DFT results

According to RPBE, the (111) CrB-type NiB surface has an adsorption energy of N by RPBE of -0.28 eV. At the r²SCAN+rVV10 level, GaCdSbS in Pca2_1 shows a density of 5.25 g/cm³, an energy above competing phases of 29 meV/atom and a cohesive energy of 3.01 eV/atom. According to r²SCAN+U, the (211) Mo15Y16SbO48 surface in P-1 has a surface energy of 1.57 J/m2. According to r²SCAN+rVV10, SnHgCu2Te3Se in Cm has a formation energy of -0.20 eV/atom. According to DFT (r2SCAN), interstitial Cl in higher manganese silicide Mn4Si7 (remark: with the framework broken) has a binding energy of one added Cl atom of -5.89 eV. According to DFT (r2SCAN), Er2Ir2In in P4/mbm has a volume of 20.7 Å³/atom. At the DFT (r2SCAN) level, VAu5 in Cmmm shows a net magnetic moment of 0.00 μB/atom. At the DFT (r2SCAN) level, VSc3O6 in Ia-3 shows a bulk modulus of 186 GPa. According to hybrid DFT (HSE06), Ga4GeSb2Te in I-42m has a net magnetic moment of 0.00 μB/atom. At the DFT-LDA level, V3Ta2C4 in C2/m shows a shear modulus of 178 GPa and a Young's modulus of 443 GPa. According to DFT (r2SCAN), HoThCo4 in F-43m has a shear modulus of 44 GPa and a Young's modulus of 117 GPa. According to DFT (r2SCAN), the (001) surface of ScHfSb in P4/nmm has an adsorption energy of H by r2SCAN of 0.03 eV. At the DFT (r2SCAN) level, interstitial He in In2MgGeN4 in I-42m shows a change of the cell's net moment with one He atom added of 0.00 μB. At the r²SCAN+U level, the (211) surface of spinel CdCr2O4 in Fd-3m (remark: may be polar) shows a surface energy of 1.92 J/m2. According to DFT (r2SCAN), Gd3RuO7 in Cmc21 has a bulk modulus of 133 GPa. At the r²SCAN+rVV10 level, Sn5SbTe4 in I4/m shows a bulk modulus of 48 GPa. At the G0W0 with the Wannier-Mott model (from r²SCAN) level, Al2InN3 in Cmc2_1 (remark: with the binding by the Wannier-Mott model) shows a theoretical optical gap by G0W0 and the Bethe-Salpeter equation of 3.81 eV and an energy of the lowest direct exciton by G0W0 and the Bethe-Salpeter equation of 3.81 eV. At the RPBE level, NiNbB3 in Cmcm (compare: mixture) shows a volume in RPBE of 9.06 Å³ per atom, a formation energy in RPBE of -0.517 eV per atom and a largest moment on an atom in RPBE of 0.00 μB. At the r²SCAN+rVV10 level, MgCd2Se3 in Cmc21 shows a volume of 27.6 Å³/atom. According to DFT (r2SCAN), ZnNi4La2Sb3 in P-4m2 has a formation energy of -0.70 eV/atom. According to r²SCAN+rVV10, InZnON in Pca2_1 has a net magnetic moment of 0.00 μB/atom. At the DFT (r2SCAN) level, Zn2Pt3Hf3 in P6_3/mcm shows an energy of the cheapest swap of two unlike atoms of 0.93 eV. At the r²SCAN+U level, the (100) face of galaxite (Al2MnO4) shows an adsorption energy of H2O on a metal or metalloid ion of -0.73 eV, an adsorption energy of NH3 on a metal or metalloid ion of -0.92 eV and an adsorption energy of H2O on a metal or metalloid ion less that of NH3 of 0.19 eV. At the hybrid DFT (HSE06) level, Ga2Zn2O5 in P6_3/mmc shows a theoretical band gap of 3.04 eV. At the r²SCANh level, Sn8Be7PtAs16 in I-4 shows a formation energy of -0.22 eV/atom. At the r²SCAN+U level, MoCeF6 in Fm-3m shows a formation energy of -3.53 eV/atom. At the the study of a defect (r²SCAN, along one configuration coordinate) level, Ag on Mg's site in MgCdSi2As4 in I-4 shows a width of the defect's emission band at half its height, at 300 K of 0.17 eV. At the DFT (r2SCAN) level, AgTi15N8 in Imm2 shows a net magnetic moment of 0.00 μB/atom. According to DFT (r2SCAN), TcSc23Y8O48 in P2 (remark: the magnetic order is undecided) has a largest atomic moment of 1.23 μB, a magnetisation of 0.02 T and a lead of parallel spins over the best other order of 0.0 meV per magnetic atom. According to DFT (r2SCAN), Ca3PtN in Pnma has a shear modulus of 31 GPa and a Young's modulus of 81 GPa. According to DFT (r2SCAN), the (221) Be5Co3 surface in Cmmm (non-spin-polarized) has a work function of 5.07 eV. According to r²SCAN+rVV10, the (310) Zr4YN4 surface in I4/m has a work function of 2.85 eV.